Computed values

At the r2SCAN on HSE06 geometries level, Ti on Hf's site next to interstitial H in HfO2 (Pca21) (charge -3, spin 1, about C1 symmetry) (remark: the electron may be partly the host's own) shows a total spin population on the H atoms of 0.02 electrons, a total spin population on the Hf atoms of 0.13 electrons, a total spin population on the O atoms of 0.24 electrons and a total spin population on the Ti atoms of 1.61 electrons.